Q: What does r2SCAN give for AlMg2AgTe4 (I-42m, No. 121)?
A: The D_calc is 4.46 g/cm³, the formation energy with respect to competing phases is 5 meV/atom and the cohesive energy per atom is 3.11 eV/atom.

Task: estimate the r²SCAN+rVV10 result for Cu6Ba2P3 (P-6m2, No. 187).
Answer: D_calc 6.32 g/cm³, formation energy with respect to competing phases 76 meV/atom, cohesive energy per atom 4.11 eV/atom and density of states at the Fermi level 0.25 per eV per atom

Task: estimate the r2SCAN result for nickel orthotitanate (Ni2TiO4) (Cmmm, No. 65).
Answer: bulk modulus B 145 GPa

Task: estimate the strained cells' levels (r²SCAN, without spin-orbit coupling) result for In2Zn3Se6 (R3, No. 146).
Answer: deformation potential constant for holes 1.7 eV

Task: estimate the r2SCAN result for a (110)-oriented surface of niobium arsenide (NbAs) (I4_1md, No. 109).
Answer: electron work function 4.0 eV

Q: What does Boltzmann equation in the hybrid HSE06, with O's mass set to 32 give for GaZnTlO4 (R3m, No. 160) (temperature: 300, grain: 20, mass of: O, mass: 32.0)?
A: The off-diagonal share of the phonon thermal conductivity at 300 K in an HSE06 BTE calculation with the mass of one atomic species changed is 3.00 %, the relative contribution of four-phonon processes to the scattering of heat-carrying modes at 300 K, from the HSE06 Boltzmann transport equation with the atomic mass of one element modified is 6.0 %, the MFP above which phonons carry half of the heat at 300 K (HSE06 Boltzmann transport, mass of one element altered) is 64.1 nm, the lattice thermal conductivity along the a axis at 300 K from the Boltzmann transport equation using HSE06, with the mass of one element altered is 11.04 W/m·K, the κL along b at 300 K (BTE, HSE06, one element's mass modified) is 11.04 W/m·K and the c-axis lattice thermal conductivity κl at T = 300 K from Boltzmann transport with the HSE06 hybrid functional and a modified mass for one element is 7.09 W/m·K.

Q: What does r²SCAN+rVV10 give for CsSm2CuS4 (Cmcm)?
A: The ΔEf is -1.9 eV/atom.

Q: What does r2SCAN give for calcium metavanadate (CaV2O6) (C2/m, No. 12)?
A: The D_calc is 3.10 g/cm³, the formation energy with respect to competing phases is -11 meV/atom and the cohesive energy per atom is 5.98 eV/atom.

Q: What does r²SCAN+U, with HSE06's ε∞ give for PtCuLa4Ba2O10 (Cmmm, No. 65)?
A: The static dielectric constant ε0 is 28.

Q: What does r²SCAN+rVV10 give for MgRa2O3 (Immm, No. 71)?
A: The min. optical phonon freq. is -84 cm-1 and the maximum phonon frequency ω_max at Γ (with NAC) is 562 cm-1.

Task: estimate the r²SCAN+rVV10 result for PbS3 (P2_1/m, No. 11).
Answer: average volume per atom 27 Å3/atom

Q: What does r2SCAN give for Ti2HfC3 (Immm, No. 71) (non-spin-polarized)?
A: The average volume per atom is 11 Å3/atom.

Q: What does r²SCAN+rVV10 give for SiTe (Cmc21)?
A: The static dielectric constant ε0 is 13.

Q: What does r²SCAN+DMFT at 600 K with a fixed double counting give for FeMn3 (Immm, No. 71) (double counting: fixed, bands: r2scan, kelvin: 600)?
A: The relative change in resistivity for a tenfold reduction in the assumed scattering rate is 11 %, the DMFT power factor in the paramagnetic state at 600 K is 0.0 μW/(cm K²) and the κel (DMFT, PM phase, T = 600 K) is 19.4 W/m·K.

Q: What does HSE06 give for DyTaO4 (C2/c) (remark: 4f levels left out)?
A: The calculated min. direct gap is 5.91 eV and the calculated band gap with SOC is 5.69 eV.

Task: estimate the r2SCAN result for Sc5Se4 (I4/m, No. 87).
Answer: transport spin polarisation Pt (negative for minority spin) 0.00 %, smallest unscreened plasma frequency for any polarisation direction 1.66 eV, ωp (maximum over directions) 2.39 eV, resistivity × mean free path (ρλ) 33.2 10⁻¹⁶ Ω m², best-axis resistivity scaling figure of merit ρ0 × λ 20.1 10⁻¹⁶ Ω m² and worst-axis ρλ product 49.5 10⁻¹⁶ Ω m²

Task: estimate the r2SCAN result for UBa4N4 (203) (C2/m, No. 12).
Answer: electron work function 2.5 eV

Q: What does a calculation of effective masses (r²SCAN on HSE06's structure, without spin-orbit coupling) give for ordered CdTe0.75S0.25 (R3m, No. 160)?
A: The DOS effective mass of electrons mde is 0.12 mₑ, the hole density-of-states effective mass is 1.51 mₑ, the average hole effective mass is 0.73 mₑ, the smallest splitting between the lowest and next conduction bands near the conduction band minimum is 1.36 eV, the effective electron mass mn* in the direction of lowest mass is 0.12 mₑ and the m*e along the heaviest axis is 0.13 mₑ.

Task: estimate the r²SCAN+rVV10 result for CaZn2N2 (P-3m1).
Answer: D_calc 5.43 g/cm³, formation energy with respect to competing phases -110 meV/atom and cohesive energy per atom 3.63 eV/atom

Task: estimate the r²SCAN+rVV10 result for Cd2Sb2AsI (110) (C2/c, No. 15).
Answer: surface energy 0.4 J/m²

Q: What does derived from AMSET without the carriers' screening of phonons (r²SCAN's bands fitted to HSE06's, with spin-orbit coupling), and from the phonons' Boltzmann equation (r²SCAN+rVV10) give for SnGa4Sb2Te (I-42m, No. 121)?
A: The peak p-type ZT at 600 K with the lattice thermal conductivity scaled from 300 K is 0.332.

Task: estimate the r²SCAN, on the structure from HSEsol result for AlCdCuTe3 (C222_1, No. 20).
Answer: high-frequency dielectric constant calculated with r2SCAN 8.19

Task: estimate the r²SCAN+U result for TiVP2O8 (R3, No. 146).
Answer: D_calc 3.26 g/cm³ and formation energy with respect to competing phases 10 meV/atom

Task: estimate the r²SCAN, with independent particles result for Sc2GeP (I4_1/amd, No. 141).
Answer: thin-film extinction coefficient (k) at λ = 193 nm 1.74 and thin-film refractive index (n) at λ = 193 nm 1.59

Task: estimate the r2SCAN result for ordered In0.25Al0.75Sb (P-43m, No. 215).
Answer: electronic contribution to the dielectric constant from r2SCAN 11.00

Q: What does r²SCAN+rVV10 give for Pb3O2Se (110) (Cmcm, No. 63)?
A: The ionisation energy is 4.3 eV.

Task: estimate the r2SCAN result for perovskite CaZrS3 (Pnma).
Answer: D_calc 3.39 g/cm³, formation energy with respect to competing phases 29 meV/atom and cohesive energy per atom 5.36 eV/atom

Q: What does r2SCAN give for CaGa2O4 (P21/c)?
A: The r2SCAN BTE mean free path Λ50 at 50% thermal conductivity accumulation at 300 K is 29.9 nm and the fractional four-phonon contribution to the inverse lifetime of heat-carrying phonons at 300 K from Boltzmann transport theory at the r2SCAN level is 14.9 %.

Q: What does r2SCAN give for Ni3Sc2 (Cmce, No. 64)?
A: The transport spin polarisation Pt (negative for minority spin) is 0.00 %, the smallest unscreened plasma frequency for any polarisation direction is 2.58 eV, the ωp (maximum over directions) is 2.72 eV, the resistivity × mean free path (ρλ) is 20.1 10⁻¹⁶ Ω m², the best-axis resistivity scaling figure of merit ρ0 × λ is 18.3 10⁻¹⁶ Ω m² and the worst-axis ρλ product is 21.5 10⁻¹⁶ Ω m².

Task: estimate the r2SCAN result for Nd2SrO4 (Fd-3m, No. 227).
Answer: ΔEf -3.4 eV/atom

Q: What does r²SCAN+U give for MgMn2Ga2O8 (Imm2)?
A: The average volume per atom is 11 Å3/atom.

Q: What does PBEsol, Reuss's bound at 300 K give for NiGd2BaO5 (Immm, No. 71)?
A: The PBEsol Reuss bulk modulus KR at 300 K is 134.1 GPa.